First-principles data

crystal, space group, system, theory, remark, isotropic part of the ⁸⁹Y hyperfine tensor [MHz], A_dip(⁸⁹Y) (A∥ = A_iso + 2A_dip) [MHz]
polar orthorhombic hafnium dioxide, #29, "V_O-Y_Hf associate, charge +2, spin 1/2, on the O site with 3 Hf at a mean 2.10 Å, about C1 symmetry, nucleus: Y with 7 O at 2.17 to 2.82 Å, part of the defect, 2.34 Å from the atom with the most spin", hybrid DFT (HSE06), the electron may be partly the host's own; the isotropic part lacks core polarization, 1.08, -0.64
cubic Y2O3, Ia-3, "interstitial O next to interstitial O, charge -1, spin 1/2, about C1 symmetry, nucleus: Y with 7 O at 2.23 to 2.37 Å, 2.26 Å from the atom with the most spin", hybrid DFT (HSE06), this charge is never the stable one; the isotropic part lacks core polarization, 8.72, -0.48